Calculated properties

rock salt MgSe
functional: HSE12
calculated bandgap energy: 2.93 eV
lab value: MgSe (zinc blende, F-43m): band gap = 4.05 eV (300 K)

HfTiN (P3m1, no. 156)
functional: HSE06
calculated bandgap energy: 0.00 eV

ordered Hf₀.₅Ti₀.₅N (I4₁/amd, no. 141), on the lattice of HfZrN2
functional: PBEsol+DMFT
calculated bandgap energy: 0.00 eV

Hf₃CN (R3m, no. 160)
functional: PBEsol
calculated bandgap energy: 0.00 eV